Simulation summary

[r²SCANh] ferroelectric perovskite cadmium metatitanate [Pna2₁]: formation enthalpy = -2.55 eV/atom [lab value: CdTiO3 (phase not stated): formation enthalpy -1231 kJ/mol, or -2.5513 eV/atom (298 K)]
[r2SCAN meta-GGA] AlSiAs [Pmn21]: formation enthalpy = -0.38 eV/atom
[r2SCAN meta-GGA] orthorhombic YAg₆Zn₆ [Immm]: formation enthalpy = -0.17 eV/atom
[r2SCAN meta-GGA] cubic YHf₃C₄ [Pm-3m]: formation enthalpy = -0.78 eV/atom
[r2SCAN meta-GGA] orthorhombic Nb₅TcNi₂B₆ [Amm2]: formation enthalpy = -0.69 eV/atom
[HSE06 hybrid DFT] Zr3SnO8 [Pmmm]: formation enthalpy = -3.08 eV/atom
[r2SCAN meta-GGA] tetragonal NaLi₁₁Ag₆BiSb₅ [P-4m2]: formation enthalpy = -0.48 eV/atom
[HSE06 hybrid DFT] monoclinic MgIn₂P₁₂N₂₂ [C2/m]: formation enthalpy = -0.48 eV/atom
[r²SCAN+rVV10] orthorhombic Sr₁₄Ge₁₁N₆ [Pmmn]: formation enthalpy = -0.82 eV/atom
[r²SCAN+rVV10] rhombohedral NF₃·3HF [R-3]: formation enthalpy = -1.22 eV/atom
[r2SCAN meta-GGA] orthorhombic silicon(IV) oxide [Immm]: formation enthalpy = -2.99 eV/atom [lab value: SiO2 (low-temperature quartz, P3121): formation enthalpy -911.5 kJ/mol (298 K)]
[r2SCAN meta-GGA] monoclinic Al₃Te₅ [P2₁/c]: formation enthalpy = -0.49 eV/atom